First-principles data

Calculations on the etch step (*N)3Si(NH2) + HF(g) + NH3(g) → (*N)2SiF(NH2) + *NH + NH3(g) (HF breaking the Si-N back bond, with NH3 as the proton's relay) on amorphous Si3N4 surface terminated with 4.3 NH2 and 4.3 NH per nm² (at the Si that starts bonded to N at 1.72, N at 1.75, N at 1.77 and N at 1.77 Å, whose 1.77 Å bond breaks, 1.16 nm² cell) with r²SCAN+rVV10 (remark: one patch of a glass that a learned potential made; one site of one small amorphous model; the surface is metastable, as it has a lower form) yield a ΔZPE‡ (relative to the adsorbed state) of -0.03 eV, a change in zero-point energy from the separated reactants to the transition state of 0.13 eV and a change in zero-point energy on co-adsorption of the two molecules before they react of 0.16 eV.
Calculations on the etch step H(g) → H (on the site's own Si), with the surface's Si-Si (the named bond) parted (the first reaction of H• near the Si-Si back bond of (*Si)2SiCl2; once the site has reacted with 1 Cl2) on Si(111) with one Cl bonded to every outermost Si atom (1.15 nm² cell) with r²SCAN+rVV10 (remark: an adsorbed atom starts beneath the surface; includes the strain of a crowded layer) yield a zero-point energy correction to the activation barrier, relative to the adsorbed state of 0.02 eV, a zero-point vibrational energy correction to the TS energy, with separated reactants as the zero of energy of 0.04 eV and a ZPE correction to the adsorption energy before reaction of 0.03 eV.
Calculations on the etch step (*O)SiF3 + HCl(g) → *OH + SiClF3(g) (HCl breaking the last Si-O back bond; once the site has reacted with 2 HF) on F-terminated α-cristobalite SiO2(101) (4.9 F nm⁻²) (1.63 nm² cell) with r²SCAN+rVV10 yield a ΔZPE‡ (relative to the adsorbed state) of -0.01 eV, a change in zero-point energy from the separated reactants to the transition state of 0.03 eV, a zero-point energy correction to the adsorption energy prior to reaction of 0.05 eV and a zero-point energy correction to the reaction energy from separated reactants to separated products of 0.10 eV.
With r²SCAN+rVV10, we obtain for the reaction C2H5* → H* + C2H4(g) (β-hydride elimination; the group's β H atom goes to a surface Ge atom that is two bonds from its site) at the two atoms of one dimer (Ge-C2H5 and Ge-H) on Ge-terminated Si(001)-(2×1), clean apart from the reaction site, with Ge as the top atomic layer (2.36 nm² cell) a zero-point vibrational energy correction to the barrier height of -0.18 eV.
With r²SCAN+rVV10, we obtain for the etch step HCl(g) → Cl (on 3 Cu) + H (on 3 Cu) (HCl breaking its H-Cl bond) on clean Cu(111) surface (0.88 nm² cell) a zero-point energy correction to the activation barrier, relative to the adsorbed state of -0.10 eV, a zero-point vibrational energy correction to the TS energy, with separated reactants as the zero of energy of -0.10 eV, a ZPE correction to the adsorption energy before reaction of 0 eV and a ΔZPE of reaction (separated reactants → product) of 0.02 eV.
Calculations on the etch step *Al + *H → AlH(g) (the Al is an adatom, and takes H from the terrace) on Al(111) with 0.9 H per nm² on its terrace (1.10 nm² cell) with r²SCAN+rVV10 (remark: the saddle may be that of another motion) yield a ΔE_ZPE for the activation barrier of -0.02 eV.
With r²SCAN+rVV10, we obtain for the reaction SiH2Cl2(g) → SiH2Cl* + Cl* (dissociative adsorption) at two bonded surface atoms (bare Ge and bare Ge) on otherwise H-covered Ge(110) (1.36 nm² cell) a ΔZPE‡ (transition state minus adsorbed state) of -0.02 eV, a ZPE correction to the apparent activation barrier, measured from the separated reactants of 0.00 eV, a ZPE correction to the adsorption energy of the unreacted adsorbed state of 0.01 eV and a ΔZPE of reaction (separated reactants → product) of 0.02 eV.
Calculations on the reaction O-H* + WF6 → O-WF5* + HF (first ligand exchange) on hydroxylated monoclinic HfO2(001), with 7.6 bridging OH per nm² (1.06 nm² cell) with r²SCAN+rVV10 (remark: other bonds change too; the saddle may be that of another motion) yield a zero-point correction to the activation barrier (from an intermediate) of -0.05 eV and a ZPE(TS) − ZPE(separated reactants) of 0.08 eV.
Calculations on the etch step *GaF + *N + HF(g) + H2O(g) → *GaF-F + *N-H + H2O(g) (HF splitting its H-F bond over GaF and N, with H2O as the proton's relay) on GaN(10-10), with one F on each top Ga and one H on each top N (0.99 nm² cell) with r²SCAN+rVV10 yield a zero-point energy correction to the activation barrier, relative to the adsorbed state of -0.07 eV, a zero-point vibrational energy correction to the TS energy, with separated reactants as the zero of energy of 0.11 eV, a ZPE correction to the co-adsorption energy of the two molecules in the pre-reaction state of 0.19 eV and a zero-point energy correction to the reaction energy, from separated reactants to separated products of 0.11 eV.